DFT results

## Ba2ZrSnO6 (Fm-3m), at 6 GPa
optB88-vdW results
atomic volume: 14.2 Å³ per atom